Q: What does r2SCAN meta-GGA give for Y3Cu4Ga4 intermetallic (Immm, No. 71)?
A: The volume-normalised absorption cross-section of a small spherical particle in water over 400–700 nm is 20 μm²/μm³ and the volume-normalised absorption cross-section of a small spherical particle in water over 700–1350 nm is 6.8 μm²/μm³.

Q: What does r2SCAN+rVV10 give for PdGe2Te4 (R-3m)?
A: The volume-normalised absorption cross-section of a small spherical particle in water over 400–700 nm is 14 μm²/μm³ and the volume-normalised absorption cross-section of a small spherical particle in water over 700–1350 nm is 3.5 μm²/μm³.

Q: What does r2SCAN meta-GGA give for NaCl-type PaAs?
A: The volume-normalised absorption cross-section of a small spherical particle in water over 400–700 nm is 8.7 μm²/μm³ and the volume-normalised absorption cross-section of a small spherical particle in water over 700–1350 nm is 11 μm²/μm³.

Q: What does r2SCAN meta-GGA give for TmNiIn intermetallic (P-62m, No. 189)?
A: The volume-normalised absorption cross-section of a small spherical particle in water over 400–700 nm is 15 μm²/μm³ and the volume-normalised absorption cross-section of a small spherical particle in water over 700–1350 nm is 6.4 μm²/μm³.

Task: estimate the r2SCAN meta-GGA result for the lanthanum nickel ruthenium boride LaNiRuB2 (I-4m2, No. 119).
Answer: volume-normalised absorption cross-section of a small spherical particle in water over 400–700 nm 16 μm²/μm³ and volume-normalised absorption cross-section of a small spherical particle in water over 700–1350 nm 6.5 μm²/μm³

Q: What does r2SCAN meta-GGA give for Sr3IrCu (Pmmn)?
A: The volume-normalised absorption cross-section of a small spherical particle in water over 400–700 nm is 21 μm²/μm³ and the volume-normalised absorption cross-section of a small spherical particle in water over 700–1350 nm is 8.8 μm²/μm³.

Q: What does r2SCAN meta-GGA give for TiPd2Zn intermetallic (Fm-3m, No. 225)?
A: The volume-normalised absorption cross-section of a small spherical particle in water over 400–700 nm is 16 μm²/μm³ and the volume-normalised absorption cross-section of a small spherical particle in water over 700–1350 nm is 7.0 μm²/μm³.

Task: estimate the r2SCAN meta-GGA result for Nb2Ni9Ga intermetallic (P4/mmm, No. 123).
Answer: volume-normalised absorption cross-section of a small spherical particle in water over 400–700 nm 8.9 μm²/μm³ and volume-normalised absorption cross-section of a small spherical particle in water over 700–1350 nm 2.4 μm²/μm³

Q: What does r2SCAN meta-GGA give for Cu3Ag4 intermetallic (I4mm, No. 107)?
A: The volume-normalised absorption cross-section of a small spherical particle in water over 400–700 nm is 34 μm²/μm³ and the volume-normalised absorption cross-section of a small spherical particle in water over 700–1350 nm is 0.62 μm²/μm³.

Task: estimate the r2SCAN meta-GGA result for Pd5BiTe (P4/mmm).
Answer: volume-normalised absorption cross-section of a small spherical particle in water over 400–700 nm 21 μm²/μm³ and volume-normalised absorption cross-section of a small spherical particle in water over 700–1350 nm 6.1 μm²/μm³

Task: estimate the r2SCAN meta-GGA result for the palladium platinum sulfide PdPt4S8 (R-3m, No. 166).
Answer: volume-normalised absorption cross-section of a small spherical particle in water over 400–700 nm 14 μm²/μm³ and volume-normalised absorption cross-section of a small spherical particle in water over 700–1350 nm 7.8 μm²/μm³

Task: estimate the r2SCAN meta-GGA result for Y2Al3 (Cmce).
Answer: volume-normalised absorption cross-section of a small spherical particle in water over 400–700 nm 16 μm²/μm³ and volume-normalised absorption cross-section of a small spherical particle in water over 700–1350 nm 5.8 μm²/μm³

Q: What does r2SCAN meta-GGA give for LaNiCu2 intermetallic (R3m, No. 160)?
A: The volume-normalised absorption cross-section of a small spherical particle in water over 400–700 nm is 18 μm²/μm³ and the volume-normalised absorption cross-section of a small spherical particle in water over 700–1350 nm is 5.0 μm²/μm³.

Q: What does r2SCAN meta-GGA give for In3AsS2 (Immm, No. 71)?
A: The volume-normalised absorption cross-section of a small spherical particle in water over 400–700 nm is 16 μm²/μm³ and the volume-normalised absorption cross-section of a small spherical particle in water over 700–1350 nm is 11 μm²/μm³.

Q: What does r2SCAN meta-GGA give for the scandium magnesium oxide Sc6Mg2O (Fm-3m, No. 225)?
A: The volume-normalised absorption cross-section of a small spherical particle in water over 400–700 nm is 25 μm²/μm³ and the volume-normalised absorption cross-section of a small spherical particle in water over 700–1350 nm is 6.3 μm²/μm³.

Task: estimate the r2SCAN meta-GGA result for La2NiPd intermetallic (Amm2, No. 38).
Answer: volume-normalised absorption cross-section of a small spherical particle in water over 400–700 nm 18 μm²/μm³ and volume-normalised absorption cross-section of a small spherical particle in water over 700–1350 nm 6.0 μm²/μm³

Task: estimate the r2SCAN meta-GGA result for the terbium gold antimonide Tb5Au2Sb (I4/mcm, No. 140).
Answer: volume-normalised absorption cross-section of a small spherical particle in water over 400–700 nm 24 μm²/μm³ and volume-normalised absorption cross-section of a small spherical particle in water over 700–1350 nm 6.3 μm²/μm³

Q: What does r2SCAN meta-GGA give for the barium gallium tin germanide Ba2Ga4SnGe3 (P-4m2, No. 115)?
A: The volume-normalised absorption cross-section of a small spherical particle in water over 400–700 nm is 11 μm²/μm³ and the volume-normalised absorption cross-section of a small spherical particle in water over 700–1350 nm is 4.6 μm²/μm³.

Q: What does r2SCAN+rVV10 give for germanium phosphide (GeP) (P-3m1, No. 164)?
A: The volume-normalised absorption cross-section of a small spherical particle in water over 400–700 nm is 8.7 μm²/μm³ and the volume-normalised absorption cross-section of a small spherical particle in water over 700–1350 nm is 2.3 μm²/μm³.

Task: estimate the r2SCAN meta-GGA result for Sr5Ga2Sn5 intermetallic (C2/m, No. 12).
Answer: volume-normalised absorption cross-section of a small spherical particle in water over 400–700 nm 18 μm²/μm³ and volume-normalised absorption cross-section of a small spherical particle in water over 700–1350 nm 7.7 μm²/μm³

Q: What does r2SCAN meta-GGA give for Ta2NbPt8 intermetallic (C2/m, No. 12)?
A: The volume-normalised absorption cross-section of a small spherical particle in water over 400–700 nm is 8.3 μm²/μm³ and the volume-normalised absorption cross-section of a small spherical particle in water over 700–1350 nm is 3.4 μm²/μm³.

Task: estimate the r2SCAN meta-GGA result for the calcium magnesium silver germanide CaMgAgGe2 (I-4m2, No. 119).
Answer: volume-normalised absorption cross-section of a small spherical particle in water over 400–700 nm 13 μm²/μm³ and volume-normalised absorption cross-section of a small spherical particle in water over 700–1350 nm 10 μm²/μm³

Task: estimate the r2SCAN meta-GGA result for Hf3Pd2Zn intermetallic (P4mm, No. 99).
Answer: volume-normalised absorption cross-section of a small spherical particle in water over 400–700 nm 15 μm²/μm³ and volume-normalised absorption cross-section of a small spherical particle in water over 700–1350 nm 5.4 μm²/μm³

Q: What does r2SCAN meta-GGA give for ErAu intermetallic (Cmcm, No. 63)?
A: The volume-normalised absorption cross-section of a small spherical particle in water over 400–700 nm is 31 μm²/μm³ and the volume-normalised absorption cross-section of a small spherical particle in water over 700–1350 nm is 4.6 μm²/μm³.